Simulation summary

* Ba<sub>2</sub>LaO<sub>6</sub>Ta(010) surface (space group No. 12), d<sub>slab</sub> = 6.1 Å: PW91 IP 4.32 eV
* AgCuS(010) surface (space group No. 62), d<sub>slab</sub> = 5.9 Å: PBEsol IP 5.37 eV
* ordered Ga<sub>0.5</sub>Al<sub>0.5</sub>P(11-20) surface (space group No. 156), d<sub>slab</sub> = 3.8 Å: r2SCAN IP 6.10 eV
* LuO<sub>3</sub>Y(11-20) surface (space group No. 156), d<sub>slab</sub> = 5.5 Å: HSE06@PBE IP 5.24 eV
* TlSe-type InTe(101) surface, d<sub>slab</sub> = 5.5 Å: PBE IP 4.62 eV
* GeSi2 (space group P3m1), (11-20) surface, 5.8 Å film, hydrogen-capped: PBEsol IP 4.73 eV
* α-O<sub>2</sub>Te(001) surface, d<sub>slab</sub> = 5.6 Å: PBEsol IP 5.97 eV
* MgP<sub>2</sub>Si(010) surface (space group No. 33), d<sub>slab</sub> = 12.1 Å: r2SCAN IP 5.86 eV
* β-GaN(110) surface, d<sub>slab</sub> = 6.4 Å: r2SCAN IP 6.01 eV [measured: GaN (P63mc): ionisation energy = 7.5 eV (p-type; sum of electron affinity and band gap)]
* ordered AlP<sub>0.6</sub>As<sub>0.4</sub>(100) surface (space group No. 44), d<sub>slab</sub> = 7.9 Å: PBEsol IP 5.62 eV
* wurtzite Si<sub>0.5</sub>Ge<sub>0.5</sub>(10-10) surface, d<sub>slab</sub> = 10.1 Å, hydrogen termination: r2SCAN IP 4.52 eV
* CdSSeSn (space group No. 160), two-dimensional crystal, thickness of 4 layers: rev-vdW-DF2 (remark: doubtful) IP 4.45 eV
* In<sub>4</sub>NP<sub>3</sub>(11-20) surface (space group No. 160), d<sub>slab</sub> = 4.1 Å: PBEsol IP 5.36 eV
* GaS (space group No. 187), two-dimensional crystal, layer number N = 1: PBE+D3(BJ) IP 6.31 eV [measured: GaS (P63/mmc): ionisation energy = 6.5 eV]
* ordered Cd<sub>0.5</sub>Hg<sub>0.5</sub>Te(11-20) surface (space group No. 156), d<sub>slab</sub> = 4.6 Å: optB86b-vdW IP 5.44 eV
* tetragonal BaO<sub>2</sub>(001) surface (space group No. 139), d<sub>slab</sub> = 10.3 Å: r²SCAN+rVV10 IP 4.63 eV